Computed values

[r2SCAN] Sc4AsSe3 in I4/mmm: electrons per atom (filled shells, Se 4p) = 4.8, band centre from the Fermi level (filled shells, Se 4p) = -5.20 eV
[r2SCAN+rVV10 shifted to the HSE06 gap] C18H20N8O2Pd in P-1: onset of direct absorption at 1 per μm = 4.58 eV, calculated onset above band gap = 0.74 eV, onset of direct absorption at 10 per μm = 4.70 eV, direct absorption at 589 nm = 0.00 per μm, efficiency of an ideal solar cell 0.5 μm thick by direct absorption = 0.0 %
[r2SCAN+rVV10] Ag6IrBr12 in R-3: magnetic moment = 0.00 μB/atom
[r2SCAN] Co2AlGe in Fm-3m: bulk modulus = 197 GPa
[r2SCAN] Y2Pd3CuGe4 in P-4m2: nearest neighbours (Pd–Ge) = 2.43 Å, nearest neighbours (Cu–Ge) = 2.49 Å, nearest neighbours (Y–Ge) = 3.15 Å
[r2SCAN] MnCu7 in Fm-3m: interband ε2 (3 eV) = 9.1, interband ε2 (5 eV) = 7.5
[r2SCAN] Ag2ZrTeO6 in Fm-3m: volume = 12.6 Å³/atom
[r2SCAN] La3InSn6 in Cmmm: absorption of a small sphere in water (400 to 700 nm) = 16 μm²/μm³, absorption of a small sphere in water (700 to 1350 nm) = 4.7 μm²/μm³